Calculated properties

At the DFT-r2SCAN level, neutral Cu_i in orthorhombic Cs2AgAs (space group Cmcm) (32-atom simulation cell) shows a calculated widest gap near the Fermi level of 0.380 eV and a calculated gap between filled and empty levels of 0.000 eV.
According to DFT-HSE06, trigonal Cd2Hg3ZnS6 (space group P3m1) has a calculated widest gap near the Fermi level of 1.160 eV and a calculated gap between filled and empty levels of 1.160 eV.
According to GW (G0W0 from r²SCAN), neutral V_Se (site 2 of 4) in triclinic Cd7HgS4Se4 (space group P1) (32-atom simulation cell) has a calculated widest gap near the Fermi level of 1.834 eV and a calculated gap between filled and empty levels of 1.834 eV.
At the B3PW91 level, Se_O (next to 5 Ca and 1 Mg) in orthorhombic Ca3MgO4 (space group Cmmm) (1 in every 16 substituted) shows a calculated widest gap near the Fermi level of 4.980 eV and a calculated gap between filled and empty levels of 4.980 eV.
At the WC level, rhombohedral InSnBr3 (space group R3c) shows a calculated widest gap near the Fermi level of 1.486 eV and a calculated gap between filled and empty levels of 1.486 eV.
At the SCAN+rVV10 level, Cs2LiIrBr6 (space group P-3m1) shows a calculated widest gap near the Fermi level of 2.174 eV and a calculated gap between filled and empty levels of 2.174 eV.
According to DFT-PBEsol, Ce_Sc in wolframite-type scandium tantalate (space group P2/c) (1 in every 4 substituted) has a calculated widest gap near the Fermi level of 3.837 eV and a calculated gap between filled and empty levels of 0.000 eV.
At the DSH level, a neutral Te vacancy in CdHg2STe2 (space group C2) (24-atom cell) shows a calculated widest gap near the Fermi level of 2.204 eV and a calculated gap between filled and empty levels of 2.204 eV.